Computed values

| Formula | Space group | System | Theory | Remark | Result |
|---|---|---|---|---|---|
| W2N | I4_1/amd | interstitial nickel diffusion | optB86b-vdW on r2SCAN geometries | not checked against measurements; the host's order may not be its lowest; a lower, disordered structure isn't counted | Em (3D) 2.50 eV; highest saddle-point energy along the Ni diffusion path relative to bulk Ni 5.34 eV |
| Ti2AlN | P6_3/mmc | vacancy-assisted tantalum migration, on the Al sublattice, in a pair with one Al vacancy | r2SCAN | not checked against measurements; activation energies built on it missed their lab check | migration energy in the (001) plane 1.05 eV; maximum saddle-point energy of the dopant-moving jumps, with the lowest dopant–vacancy pair as zero 1.05 eV |